With r2SCAN ΔSCF, we obtain for a N_B center in h-boron nitride (at the measured lattice, charge +2, atom: B with 3 N at 1.41 to 1.52 Å, 2.5 Å from the defect) (remark: such values missed their lab check, which had only other elements) an initial-state B 1s binding-energy shift with respect to the pristine crystal of 2.77 eV.